TiTaN₂ in I4₁/amd, vacancy-assisted rhodium migration, ordered alloy, substitutional on the N site, paired with a N vacancy / r2SCAN (remark: not checked against measurements) / solute–vacancy binding enthalpy at 0 K (positive when the pair is bound) 0.30 eV
amorphous In-Ga-O with In:Ga = 1:1, O atom (bonded to 2 In and 1 Ga; 3.40 Å from the defect) at interstitial H (charge -1; as H on metal; nearest metals In at 1.8 Å, In at 2.2 Å, In at 2.5 Å, Ga at 3.0 Å and Ga at 3.2 Å) / HSE06 on r2SCAN geometries (remark: such values missed their lab check; a learned potential made the glass; usually not the lowest form at this charge) / ¹⁷O quadrupolar coupling constant C_Q 5.47 MHz
amorphous Ga-Zn-O with Ga:Zn = 5:1, O atom (bonded to 2 Ga and 1 Zn; 3.36 Å from the defect) at interstitial H (charge +1; as a hydroxyl; nearest metals Ga at 2.3 Å, Zn at 2.3 Å, Ga at 2.7 Å, Ga at 3.0 Å and Ga at 3.6 Å) / r2SCAN (remark: such values missed their lab check; a learned potential made the glass) / ¹⁷O quadrupolar coupling constant C_Q 6.16 MHz / electric field gradient asymmetry parameter 0.59
Al(CH₃)₂ClF* → Al(CH₃)₂F* + Cl* on the Al-terminated D0₂₃ ZrAl₃(110) surface / rev-vdW-DF2 (remark: the barrier may be too low, as DFT didn't follow the whole path) / Al-Cl bond length in the transition state (breaking bond) 2.94 angstrom / abs(ν_imag) at the TS, rigid slab 35 1/cm / net adsorbate charge at the transition state from Bader analysis -1.11 e / ZPE difference between transition state and initial state -0.01 eV
zircon-type hafnium silicate, nitrogen-boron pair (N_O–B_Si), +3 charge state, S = 1/2, symmetry close to C1 / r2SCAN on HSE06 geometries / combined contribution of all boron atoms to the net spin magnetisation 0.00 electrons / combined contribution of all hafnium atoms to the net spin magnetisation 0.03 electrons / combined contribution of all nitrogen atoms to the net spin magnetisation 0.70 electrons / combined contribution of all oxygen atoms to the net spin magnetisation 0.27 electrons / combined contribution of all silicon atoms to the net spin magnetisation 0.00 electrons
Fe_6 cluster on α-cristobalite SiO₂(101) with 4.9 single silanols per nm², most stable configuration found, no reaction with the surface / rev-vdW-DF2 (remark: the same calculation in r2SCAN+rVV10 missed its lab check; may include a change of the surface itself; rests on an intact structure that is metastable against reacting with the surface) / −E_form per atom of the adsorbed cluster, relative to isolated adatoms (positive = stable) 2.16 eV / adatom detachment energy (one atom, final state an isolated adatom) 2.95 eV / E_form per atom (vs. bulk metal) 2.21 eV / energy released per atom on forming the adsorbed cluster from free gas-phase atoms (positive if exothermic) 2.82 eV / reaction energy for dissociation into adsorbed fragments of 4 and 2 atoms 3.56 eV / reaction energy for dissociation into adsorbed fragments of 3 and 3 atoms 4.42 eV
aluminum nitride, vacancy-zinc pair (V_N–Zn_Al), charge +1, spin 1/2, about Cs symmetry, nucleus: Al with 3 N at 1.82 to 1.83 Å, 3.53 Å from the atom with the most spin / r2SCAN on HSE06 geometries (remark: the isotropic part lacks core polarization) / a_iso(²⁷Al) 2.37 MHz / b(²⁷Al) = (A_∥ − A_iso)/2 5.19 MHz
amorphous TiSi2O6, reaction Si-O + NH3 → Si-NH2 + H-O of one molecule with one Si-O bond, at one 1.6 Å bond picked as typical, with the attacked Si bonded to 4 O, and the leaving O to 1 Si and 2 Ti at angles of 100° and 151° to the bond, at the transition state / r2SCAN+rVV10 (remark: a learned potential made the glass; other bonds change too; the attacked bond doesn't fully break) / imaginary frequency ν‡ with the rest of the glass network frozen 1241 1/cm / r(Si_attacked–O_leaving) 1.84 angstrom / distance between the attacked Si and the N of the molecule 1.86 angstrom / internuclear distance r from the transferred H to the N of the attacking molecule 1.25 angstrom / separation between the departing oxygen and the hydrogen being transferred 1.25 angstrom
rock-salt PbSe in Fm-3m, Ba on Pb's site, with the pure elements as reservoirs / rev-vdW-DF2 with HSE06 band edges (remark: not checked against measurements) / energy of defect formation with the Fermi level at the gap centre -2.99 eV / most stable charge state with the Fermi level at midgap 0.00 e
nickel monosilicide in Pnma, hafnium atom occupying a nickel lattice site, element-rich limits at μ_i = μ_i(pure element) or where a vacancy formation energy reaches zero, other compounds neglected / RPBE on r2SCAN geometries (remark: not checked against measurements) / solution energy of Hf under Ni-rich conditions, relative to bulk Hf 2.08 eV / solution energy of Hf under Si-rich conditions, relative to bulk Hf 1.15 eV
fluorinated ZnO(10-10) (wurtzite) with F at 11.9 per nm², Xe atom (in FXe; bonded to F, and to O of the surface) of reacted XeF2 (split into FXe (on O) and F (on Zn)), surface coverage 0.75 nm⁻² / HSE06 ΔSCF on r2SCAN+rVV10 geometries (remark: not checked against measurements; the surface is metastable, as it has a lower form; other products may be lower; less sure, as electrons probably drifted into a level that the hole pulls down) / Xe 3d5/2 binding energy shift relative to Xe bonded to 2 F in gas-phase XeF₂ -1.26 eV
polar orthorhombic (Pca21) Hf0.5Zr0.5O2 with C on 1.56% of the anion sites and compensating vacancies on 1.56% of the O sites, stress-free, one quasi-random Hf16Zr16CO62 cell, single domain, axis 1 the long one and 3 along the polarization as counted from fluorite / PBEsol (remark: not checked against measurements) / piezoelectric tensor component d33 -1.4 pm/V / piezoelectric tensor component d31 -2.2 pm/V / piezoelectric tensor component d32 -2.0 pm/V / piezoelectric tensor component d15 -2.0 pm/V / piezoelectric tensor component d24 11.0 pm/V / effective piezoelectric coefficient d33,f of a clamped film along c -2.69 pm/V
Ga-doped Σ13 (431)[-111] symmetric tilt grain boundary in bcc Mo, 1.01 nm² per solute atom / r2SCAN (remark: only its sign was checked against measurements) / ΔW_sep per solute atom (Rice-Wang), solute at the most stable site of either fracture surface, negative for embrittlement -1.11 eV / Δ(2γ_int), solute at its most stable site on either fracture surface -0.18 J m-2
tungsten in Pm-3n, Cᵢ diffusion, p(CH₄) = p(H₂) = 1 bar, assuming a dilute solution and no compound formation / RPBE + harmonic transition-state theory on rescaled r2SCAN geometries and vibrations (remark: the same calculation in r2SCAN missed its lab check on diffusivities) / log10 permeability in atoms/(m·s) at 100 °C -20.5 / log10 permeability in atoms/(m·s) at 400 °C 1.1 / log10 permeability in atoms/(m·s) at 800 °C 11.3
wurtzite ZnO doped with 8.33% Cd on the cation sites, (0001) film, equibiaxial strain +2%, one SQS realization (Zn₄₄Cd₄O₄₈), lowest unconstrained path found for polarization switching in 48 f.u. / r2SCAN+rVV10 (remark: not checked against measurements) / ferroelectric switching barrier 54.8 meV per formula unit
amorphous In₂O₃, O atom (bonded to 3 In; to 4 In without the defect; 3.11 Å from the defect) at interstitial H (charge -1; as a hydroxyl; nearest metals In at 2.5 Å, In at 2.6 Å, In at 2.8 Å, In at 2.9 Å and In at 3.3 Å) / r2SCAN (remark: not checked against measurements; a learned potential made the glass; it may ionize in a larger cell; metals trap two of the electrons, and in HSE06 such forms are almost never as stable as charge +1; without the cell's charged background, about 0.2 eV higher per unit of positive charge; with the core hole its sign may differ) / initial-state O 1s core-level binding energy shift relative to the O average in the defect-free film 0.03 eV / initial-state contribution to the O 1s binding energy shift, referenced to the same atom with no defect present -0.18 eV
2H-MoSe₂ (P63/mmc) substitutionally doped with bromine to 3.2×10²⁰ cm⁻³ (1% of the selenium sites), layered bulk crystal, periodic neutral dopants, pristine r2SCAN+rVV10 cell, no SOC / LAK on r2SCAN+rVV10 geometries (remark: not checked against measurements; its carriers are neither clearly free nor bound) / theoretical average majority-spin in-gap impurity band energy relative to the VBM 1.02 eV / theoretical onset of the in-gap majority-spin impurity band (VBM set to zero) 0.96 eV / theoretical E_top − E_VBM of the majority-spin in-gap impurity band 1.06 eV / fractional occupancy f of the majority-spin impurity band within the gap 51 % / Br character of the majority-spin in-gap impurity band 5 % / contribution of the atoms neighboring Br to the majority-spin in-gap impurity band 53 %
gallium nitride, osmium atom occupying a gallium lattice site, charge 0, spin 1/2, about Cs symmetry, nucleus: Ga with 4 N at 1.92 to 1.95 Å, 3.36 Å from the atom with the most spin, mean of 2 alike / r2SCAN on HSE06 geometries (remark: the isotropic part lacks core polarization; in a test radical the isotropic part was over 25% off the all-electron value) / ⁶⁹Ga isotropic hyperfine coupling 141 MHz / axial hyperfine coupling constant b of ⁶⁹Ga (with A∥ = a + 2b) 5.34 MHz
amorphous In-Zn oxide (In:Zn = 2:1), O atom (bonded to 2 In and 2 Zn; 3.98 Å from the defect) at interstitial H (charge -1; as a hydroxyl; nearest metals In at 2.4 Å, In at 2.5 Å, Zn at 2.6 Å, In at 2.7 Å and In at 2.8 Å) / LAK on r2SCAN geometries (remark: such values missed their lab check; a learned potential made the glass; it may ionize in a larger cell; metals trap two of the electrons, and in HSE06 such forms are almost never as stable as charge +1; includes a lasting rearrangement of the glass) / ¹⁷O quadrupolar coupling constant C_Q 2.21 MHz
the gas-phase addition WOF4 + SiCl(CH3)3 → W(Si(CH3)3(O))ClF4 / transition-state theory with Eckart tunneling on r2SCAN-D4//ωB97X-D3(BJ) (remark: not checked against measurements; may be far slower at low pressure) / log10 of the high-pressure-limit rate constant (cm³ molecule⁻¹ s⁻¹) at 100 °C -26.1 / log10 of the high-pressure-limit rate constant (cm³ molecule⁻¹ s⁻¹) at 200 °C -23.8 / log10 of the high-pressure-limit rate constant (cm³ molecule⁻¹ s⁻¹) at 300 °C -22.3 / log10 of the high-pressure-limit rate constant (cm³ molecule⁻¹ s⁻¹) at 400 °C -21.2
the reaction RuCl2(CO)3* → RuCl(CO)3* + Cl* on Ru/Si-terminated CsCl-type RuSi(110) precovered with 14.4 Si per nm², 0.97 nm² cell / r2SCAN+rVV10//rev-vdW-DF2 (remark: the same calculation in rev-vdW-DF2 missed its lab check on clean surfaces' barriers; the surface itself rearranges) / forward barrier E_a,fwd, referenced to the adsorbed reactant 0.67 eV / energy of the activated complex relative to the reactant in the gas phase -1.58 eV / transition-state energy relative to that on the clean surface, both referenced to the gas phase 1.52 eV
amorphous Ga-Zn-O with Ga:Zn = 1:2, H atom (of a hydroxyl; nearest O at 1.011 and 1.56 Å; its O has Ga at 1.90 Å (which has 4 O), Zn at 2.04 Å (4 O), Zn at 2.26 Å (5 O)) at interstitial H (charge +1; as a hydroxyl; nearest metals Zn at 2.3 Å, Zn at 2.5 Å, Ga at 2.6 Å, Zn at 2.8 Å and Zn at 2.9 Å) / HSE06 on r2SCAN geometries (remark: such values missed their lab check, which had only other elements; a learned potential made the glass) / C_Q(²H) 0.165 MHz / electric field gradient asymmetry parameter 0.05
isolated slab with 6 metal-atom layers built from bulk P21/c ZrO₂ in the (001) orientation, 2 × 1 lateral supercell, no passivation, Nd_Zr ×2 and V_O ×1 per 54 Å² cell, dopants in the mid-slab layers / r2SCAN+rVV10 (remark: not checked against measurements; the doped film is only metastable) / dopant-induced mean bond-vector change of cation layer 1 (counted from each surface and averaged over both faces) 0.18 angstrom / dopant-induced mean bond-vector change of cation layer 2 (counted from each surface and averaged over both faces) 0.32 angstrom / dopant-induced mean bond-vector change of cation layer 3 (counted from each surface and averaged over both faces) 0.40 angstrom
m-hafnia, silicon-silicon pair (Si_Hf–Si_Hf), spin magnetic moments of 1 and 0 μB in charge states +1 and 0, respectively / r2SCAN (remark: from an extrapolated curve; such values missed their lab check) / relaxation energy in charge state +1, from the equilibrium geometry of charge state 0 1.05 eV / Huang–Rhys factor for lattice relaxation after the charge-state change 0 → +1, evaluated in charge state +1 33